- MnFeCo3Ni3 (P-4m2): DFT (LDA) density of states N(E) averaged over approximately E_F ± 0.2 eV 1.253 states/eV per atom, spin polarization near the Fermi level 10.06 %, largest local spin magnetic moment μ_spin 2.447 μB
- orthorhombic TaTiMo2 (Cmm2): DFT-PBE density of states N(E) averaged over approximately E_F ± 0.2 eV 1.088 states/eV per atom, Fermi-surface average of v_F 3.691 10⁵ m/s